First-principles data

* barium europium iodide (Ba₃EuI₈) (I4/mmm, #139): r²SCAN+rVV10 quadrupole coupling size (I) 56.3 MHz, highest NQR line (I) 16.8 MHz
* TiGe₂F₈ (C2/m, #12): r²SCAN+U+rVV10 quadrupole coupling size (Ge) 95.7 MHz, highest NQR line (Ge) 15.9 MHz
* Rb2SrCdI6 (R-3): r²SCAN+rVV10 quadrupole coupling size (I) 409 MHz, highest NQR line (I) 123 MHz
* Zr-Ti-In compound Zr₅TiIn₃ (P6₃/mcm, #193): DFT-r2SCAN quadrupole coupling size (In) 96.8 MHz, highest NQR line (In) 16.1 MHz
* Sc-Zr-Zn compound Sc₂ZrZn₃ (P3̄m1, #164): DFT-r2SCAN quadrupole coupling size (Zr) 12.1 MHz, highest NQR line (Zr) 3.64 MHz
* Mg2PdIn8 (P4/mmm): DFT-r2SCAN quadrupole coupling size (Pd) 3.38 MHz, highest NQR line (Pd) 1.01 MHz
* Ru₂LaSiAs (I4mm, #107): DFT-r2SCAN quadrupole coupling size (Ru) 28.5 MHz, highest NQR line (Ru) 8.27 MHz, field gradient Vzz (Si) 4.59 ×10²¹ V/m², field gradient's asymmetry (Si) 0.00, field gradient Vzz (As) 6.38 ×10²¹ V/m², field gradient's asymmetry (As) 0.00
* Ca-Ti-Pt compound CaTiPt (P4/nmm, #129): DFT-r2SCAN quadrupole coupling size (Ti) 12.2 MHz, highest NQR line (Ti) 2.60 MHz
* BaMgAgZn2 (Imm2): DFT-r2SCAN quadrupole coupling size (Mg) 1.30 MHz, highest NQR line (Mg) 0.352 MHz, field gradient Vzz (Ag) -6.27 ×10²¹ V/m², field gradient's asymmetry (Ag) 0.77
* Ta-Pd-Al compound TaPd₈Al₂ (C2/m, #12): DFT-r2SCAN quadrupole coupling size (Al) 4.27 MHz, highest NQR line (Al) 1.17 MHz
* potassium manganese vanadium chloride (K₂MnVCl₆) (P2₁/c, #14): r²SCAN+U quadrupole coupling size (Mn) 1.31 MHz, highest NQR line (Mn) 0.365 MHz, field gradient Vzz (V) 0.124 ×10²¹ V/m², field gradient's asymmetry (V) 0.18, quadrupole coupling size (V) 0.157 MHz, highest NQR line (V) 0.033 MHz
* MgCa₃Br₂Cl₆ (C2/m, #12): r²SCAN+rVV10 quadrupole coupling size (Br) 68.2 MHz, highest NQR line (Br) 38.6 MHz
* strontium palladium platinum germanide (SrPdPtGe₂) (I4̄m2, #119): DFT-r2SCAN quadrupole coupling size (Pd) 52.0 MHz, highest NQR line (Pd) 15.6 MHz, field gradient Vzz (Ge) 6.19 ×10²¹ V/m², field gradient's asymmetry (Ge) 0.19, quadrupole coupling size (Ge) 29.3 MHz, highest NQR line (Ge) 4.87 MHz
* GaOF (P21/c): DFT-r2SCAN quadrupole coupling size (O) 5.74 MHz, highest NQR line (O) 1.65 MHz, field gradient Vzz (F) 13.8 ×10²¹ V/m², field gradient's asymmetry (F) 0.33
* Bi₃LiO₄At₂ (Amm2, #38): DFT-r2SCAN quadrupole coupling size (O) 3.48 MHz, highest NQR line (O) 1.03 MHz
* cerium aluminum chromium sulfide (Ce₃AlCrS₇) (P6₃, #173): DFT-r2SCAN quadrupole coupling size (Cr) 2.09 MHz, highest NQR line (Cr) 1.05 MHz
* C2H8Br2Si2 (Pbca): r²SCAN+rVV10 quadrupole coupling size (Br) 302 MHz, highest NQR line (Br) 151 MHz
* K2La2PaSe6 (C2/m): r²SCAN+rVV10 quadrupole coupling size (La) 27.7 MHz, highest NQR line (La) 5.93 MHz
* GaPO₂S₂ (C2, #5): DFT-r2SCAN quadrupole coupling size (S) 27.9 MHz, highest NQR line (S) 16.0 MHz
* calcium manganese tantalum oxide (Ca₂MnTaO₆) (P2₁/m, #11): r²SCAN+U quadrupole coupling size (Ta) 1541 MHz, highest NQR line (Ta) 325 MHz
* potassium calcium rhodium oxide (KCa₃RhO₆) (R3̄c, #167): DFT-r2SCAN quadrupole coupling size (Ca) 4.12 MHz, highest NQR line (Ca) 0.841 MHz, field gradient Vzz (Rh) -18.9 ×10²¹ V/m², field gradient's asymmetry (Rh) 0.00, field gradient Vzz (O) 8.79 ×10²¹ V/m², field gradient's asymmetry (O) 0.50
* Pd-Ga-Sn compound PdGa₂Sn (P2₁/m, #11): DFT-r2SCAN quadrupole coupling size (Ga) 19.7 MHz, highest NQR line (Ga) 10.7 MHz, field gradient Vzz (Sn) -10.1 ×10²¹ V/m², field gradient's asymmetry (Sn) 0.48
* Sc-Co-Pt-Zn compound Sc₄Co₂PtZn (R3̄m, #166): DFT-r2SCAN quadrupole coupling size (Zn) 2.66 MHz, highest NQR line (Zn) 0.723 MHz
* hafnium niobium germanide (Hf₂NbGe₆) (C222, #21): DFT-r2SCAN quadrupole coupling size (Nb) 21.3 MHz, highest NQR line (Nb) 3.55 MHz
* VMnSi (P-62m): DFT-r2SCAN quadrupole coupling size (Mn) 9.29 MHz, highest NQR line (Mn) 2.57 MHz
* Sc-Ta-Co-Ru compound ScTaCoRu (P4mm, #99): DFT-r2SCAN quadrupole coupling size (Ta) 379 MHz, highest NQR line (Ta) 81.2 MHz, field gradient Vzz (Co) 0.56 ×10²¹ V/m², field gradient's asymmetry (Co) 0.00, quadrupole coupling size (Co) 5.64 MHz, highest NQR line (Co) 1.21 MHz
* Na₆Mg₂C₄O₁₆S (Fd3̄, #203): DFT-r2SCAN quadrupole coupling size (Mg) 1.61 MHz, highest NQR line (Mg) 0.482 MHz, field gradient Vzz (C) 3.27 ×10²¹ V/m², field gradient's asymmetry (C) 0.00, field gradient Vzz (S) 0.00 ×10²¹ V/m²
* palladium platinum antimonide (Pd₄Pt₄Sb) (I4/mmm, #139): DFT-r2SCAN quadrupole coupling size (Sb) 33.3 MHz, highest NQR line (Sb) 9.99 MHz
* cesium cobalt scandium fluoride (Cs₂Co₃ScF₁₂) (P1̄, #2): r²SCAN+U quadrupole coupling size (Sc) 10.2 MHz, highest NQR line (Sc) 2.15 MHz
* CuNi2Co3S8 (R3m): DFT-r2SCAN quadrupole coupling size (Co) 28.9 MHz, highest NQR line (Co) 6.17 MHz
* CuNiS₂O₈ (P2₁/c, #14): r²SCAN+U quadrupole coupling size (Ni) 10.6 MHz, highest NQR line (Ni) 5.53 MHz, field gradient Vzz (S) -1.69 ×10²¹ V/m², field gradient's asymmetry (S) 0.86, quadrupole coupling size (S) 2.83 MHz, highest NQR line (S) 1.58 MHz
* Sr-Ca compound SrCa₂ (I4/mmm, #139): DFT-r2SCAN quadrupole coupling size (Ca) 0.099 MHz, highest NQR line (Ca) 0.021 MHz